hybrid DFT (HSE06) run on baddeleyite (zirconia), titanium incorporated on the zirconium sublattice complexed with an oxygen interstitial (Ti_{Zr}–O_{i}), charge -1, spin 1/2, about C1 symmetry, nucleus: Zr with 8 O at 2.07 to 2.36 Å, 2.2 Å from the atom with the most spin (remark: this charge is never the stable one; the isotropic part lacks core polarization) finished: axial ⁹¹Zr hyperfine coupling b (A∥ = a + 2b) = 0.55 MHz